First-principles data

We ran r²SCAN+rVV10 on a Si atom (bonded to N and 3 C) of intact adsorbed SiMe3(NMe2) on bare Pd(111) (coverage 0.95 per nm²) and found that its length of the Si–N bond is 1.82 Å, its minimum Si–C bond length is 1.86 Å, its length of the longest silicon–carbon bond is 1.88 Å and its vertical distance above the highest heavy atom of the adsorbate-free surface is 3.4 Å.